We ran HSE06 on Bi₂TlRbCs₄ [P6̄m2] and found that its calculated band-gap energy (incl. SOC) is 0.13 eV.